First-principles data

Q: What does rev-vdW-DF2 give for an isolated sheet of platinum disulfide (space group P-3m1) (2 layers)?
A: The directionally averaged hole effective mass (harmonic mean) is 0.488 m_0.

Q: What does SCAN give for Ge2N2O (space group Cmc21)?
A: The directionally averaged hole effective mass (harmonic mean) is 1.398 m_0.

Q: What does PW91 give for Cd2Zn2SeS3 (space group Fmm2)?
A: The directionally averaged hole effective mass (harmonic mean) is 0.297 m_0.

Task: estimate the PBE result for Sr6N2BiSb (space group Fm-3m) (remark: doubtful: the gap is so narrow that the bands may be inverted).
Answer: directionally averaged hole effective mass (harmonic mean) 0.157 m_0

Task: estimate the PBE+D3(BJ) result for Hf3S5Se (space group Cm).
Answer: directionally averaged hole effective mass (harmonic mean) 0.565 m_0

Task: estimate the PBE result for Y2Ga4ScAlN8 (space group P3m1).
Answer: directionally averaged hole effective mass (harmonic mean) 1.081 m_0

Task: estimate the PBEsol result for Pb6Te2SeS3 (space group C2/m) (remark: doubtful).
Answer: directionally averaged hole effective mass (harmonic mean) 0.104 m_0

Q: What does PBEsol+D3(BJ) give for an isolated sheet of ordered Mg0.5Zn0.5I2 (space group P2/m) (2 layers)?
A: The directionally averaged hole effective mass (harmonic mean) is 0.496 m_0.

Task: estimate the PBE result for Al2In4As5P (space group P1).
Answer: directionally averaged hole effective mass (harmonic mean) 0.075 m_0, VRH shear modulus G 30.71 GPa, VRH Young's modulus 77.95 GPa, highest phonon frequency at q = 0 for the cell used in the calculation 381.6 cm^-1, formation energy referenced to the Cm phases of In6As5P and Al6As5P 6.076 meV per atom and Hill-averaged Poisson ratio 0.269

Task: estimate the SCAN result for ordered AgAl0.5In0.5W2O8 (space group P2) (remark: doubtful).
Answer: directionally averaged hole effective mass (harmonic mean) 4.861 m_0

Q: What does PBE give for HfSnS3O (space group Cm)?
A: The directionally averaged hole effective mass (harmonic mean) is 1.004 m_0.

Task: estimate the PBEsol+D3(BJ) result for defect chalcopyrite CdIn2Se4 (space group I-4).
Answer: directionally averaged hole effective mass (harmonic mean) 0.258 m_0